Simulation summary

We ran ωB97M-V/SMD//B3LYP-D4 on the third transition state in the aqueous cleavage of the Ti-N bond of Ti(OH)3-NHTi(OH)3 (a cluster model of the oxidised surface of a nitride of Ti) by H2SO4 (3 further explicit waters, etchant at 1 mol/L, its parts already together, a path on which the metal first binds the new group; at this point: Ti-N breaks) and found that its Ti-N Wiberg bond order (bond to the leaving group) is 0.07, its intrinsic atomic orbital charge on the central Ti is 1.47 e and its intrinsic atomic orbital charge on the leaving N is -0.86 e.
We ran r²SCAN on the Al_N defect in wurtzite aluminum nitride (P6_3mc, No. 186) (net charge +4 e) (remark: such values missed their lab check, which had only other elements; metastable, as the same atoms form a lower defect) and found that its initial-state Al 2p binding-energy shift from the perfect crystal (one atom 0.8 Å from the defect's centre) is 3.82 eV, its initial-state Al 2p binding-energy shift from the perfect crystal (mean over 2 atoms 2.1 Å from the defect's centre) is 2.34 eV, its initial-state Al 2p binding-energy shift from the perfect crystal (one atom 2.5 Å from the defect's centre) is 2.39 eV, its initial-state Al 2p binding-energy shift from the perfect crystal (one atom 2.9 Å from the defect's centre) is 2.26 eV, its initial-state Al 2p binding-energy shift from the perfect crystal (one atom 3.1 Å from the defect's centre, the lower in value of 2 sorts there) is 1.97 eV and its initial-state Al 2p binding-energy shift from the perfect crystal (mean over 2 atoms 3.1 Å from the defect's centre, the higher in value of 2 sorts there) is 2.25 eV.
When the gas-phase dissociation BMe3(OMe2)⁺ → BMe3 + Me2O⁺ is calculated with ωB97M-V//ωB97X-D3(BJ) (remark: not checked against measurements), the dissociation energy at 0 K is 1.63 eV.
We ran r2SCAN+rVV10 on a single hafnium adatom at a close-packed step of Au(100) (remark: this method missed its lab check on metal adatoms; the adatom is metastable, as it's lower once it enters or rearranges the surface) and found that its adsorption energy at the step's foot, from the free atom (negative if bound) is -6.489 eV.
When a freestanding 0.68 nm (11-20) film of ruthenium metal (P6_3/mmc, No. 194) (5 atomic planes, ordered array of 5 Cl adatoms per nm² on the upper surface, at 300 K, current flow in the [0001] direction) is calculated with RPBE on rescaled r2SCAN geometries (remark: not checked against measurements; functionals differ widely on its moments), the ballistic conductance per width is 7.60 G₀/nm, the ballistic conductance per cross-sectional area is 0.862 ×10¹⁵ S/m², the ratio to the bulk's ballistic conductance per area is 0.522, the ratio to the bulk's conductivity (at the same constant relaxation time) is 0.192, the share of the ballistic conductance in the majority spin channel is 50 % and the ratio to the clean film's ballistic conductance (along the same crystal direction) is 0.640.
We ran RPBE//r2SCAN+rVV10 on the reaction N(surface) + 3/2 F2(g) → 3 F(surface) + 1/2 N2(g) on initially bare NbN(100) after substitution of 5.2 N per nm², each by 3 F (0.78 nm² supercell) (remark: not checked against measurements; a rebuilt layer, which a real surface needn't reach; the slab may be too thin) and found that its mean reaction energy (from zero up to this coverage) is -9.79 eV.
We ran HSE06 on r2SCAN geometries on an H atom (of a hydroxyl; nearest O at 0.987 and 1.87 Å; its O has In at 2.17 Å (which has 6 O), In at 2.25 Å (6 O), In at 2.25 Å (5 O)) at interstitial H (charge +1; as a hydroxyl; nearest metals In at 2.6 Å, In at 2.7 Å, In at 2.7 Å, In at 2.8 Å and In at 2.8 Å) in amorphous In-Zn oxide (In:Zn = 5:1) (remark: such values missed their lab check, which had only other elements; a learned potential made the glass) and found that its quadrupole coupling C_Q of ²H is 0.229 MHz and its field-gradient asymmetry η is 0.02.
We ran G0W0@ωB97X-D3(BJ)//ωB97X-D3(BJ) on gaseous TaCl4(O2CH) (name: tetrachloro(formato)tantalum) (remark: not checked against measurements) and found that its binding energy of occupied level 1 (counted from the highest, with levels of like energy grouped) is 11.4 eV, its binding energy of occupied level 2 (counted from the highest, with levels of like energy grouped) is 11.7 eV, its binding energy of occupied level 3 (counted from the highest, with levels of like energy grouped) is 11.8 eV, its binding energy of occupied level 4 (counted from the highest, with levels of like energy grouped) is 12.3 eV, its binding energy of occupied level 5 (counted from the highest, with levels of like energy grouped) is 12.5 eV and its binding energy of occupied level 6 (counted from the highest, with levels of like energy grouped) is 12.7 eV.
We ran r²SCAN on Hf on Ga's site next to In on Ga's site in β-Ga2O3 (C2/m) (charge +1, on the Ga site with 6 O at 1.94 to 2.07 Å, atom: O with 2 Ga at 1.88 to 2.12 Å, 1 Hf at 2.15 Å and 1 In at 2.19 Å, 2.1 Å from the defect) and found that its Bader charge of O (ground state) is -1.33 e and its change in the Bader charge of O (from the perfect crystal) is -0.02 e.
When polar orthorhombic HfO2 (space group 29) with cation-site Y at 6.25% and compensating O vacancies on 1.56% of the O sublattice ((111) film, -2% biaxial strain, Hf30Y2O63 SQS cell, homogeneous polarization switching via Pbcm with O crossing the cation planes) is calculated with r2SCAN+rVV10 (remark: this method missed its lab check; real films switch at far lower fields), the intrinsic coercive field from the path's steepest slope (forward) is 17.0 MV/cm and the intrinsic coercive field from the path's steepest slope (backward) is 16.2 MV/cm.
When 90° Shockley partial dislocation with an Ag interstitial in silicon (Fd-3m, No. 227) (Burgers vector 1/6⟨112⟩, line along ⟨110⟩, glide plane (111), core structure: glide set, with the double-period reconstruction, one defect per 15.4 Å of line) is calculated with r²SCAN, the distance from Ag to its nearest atom (in the bulk, charge +1) is 2.50 Å and the Löwdin charge of Ag (in the bulk, charge +1) is 0.88 e.
We ran binary-encounter-Bethe (BEB) theory on G0W0 levels//ωB97X-D3(BJ) on gaseous SeH (name: selenium monohydride) (remark: not checked against measurements) and found that its electron energy at the peak of the ionization cross section is 56 eV.
We ran HSE06 on r2SCAN+rVV10 geometries on Ge/Ce co-doped tetragonal Hf0.5Zr0.5O2 (P42/nmc) with 3.12% Ge and 3.12% Ce on the cation sites (zero pressure, one Hf15Zr15GeCeO64 SQS) (remark: not checked against measurements) and found that its calculated band gap (counting any defect levels) is 4.21 eV.
When gaseous RuMe (name: methylruthenium) is calculated with binary-encounter-Bethe (BEB) theory on G0W0 levels//ωB97X-D3(BJ) (remark: not checked against measurements), the electron-impact ionization rate coefficient (Maxwellian electrons, kT = 2 eV) is 1.2e-15 m³/s, the electron-impact ionization rate coefficient (Maxwellian electrons, kT = 3 eV) is 6.4e-15 m³/s, the electron-impact ionization rate coefficient (Maxwellian electrons, kT = 5 eV) is 2.8e-14 m³/s and the electron-impact ionization rate coefficient (Maxwellian electrons, kT = 10 eV) is 1.1e-13 m³/s.
We ran rev-vdW-DF2 on r2SCAN+rVV10 geometries on the reaction Si-O + HCl → Si-Cl + H-O of one molecule with one Si-O bond in amorphous SiO_x network with stoichiometry x = 1.75 (represented by Si40O70) (lowest-lying among such bonds considered) (remark: the same calculation in r2SCAN+rVV10 missed its lab check on reaction energies; the glass is a bond-switching model) and found that its reaction energy (from the free gas and the empty glass, negative if favourable) is -0.16 eV.
When an O atom (in O4Ru; bonded to Ru, and to Ge of the surface; one of 2 alike) of reacted RuO4 (inserted into a surface bond) on (2×1)-reconstructed Ge(100) surface with each dimer atom capped by one Cl (at a coverage of 0.78/nm²) is calculated with PBEsol ΔSCF on r2SCAN+rVV10 geometries (remark: not checked against measurements; other products may be lower; less sure, as electrons probably drifted into a level that the hole pulls down), the core-level O 1s binding-energy shift (relative to O bonded to Ru in gaseous RuO4) is -3.30 eV.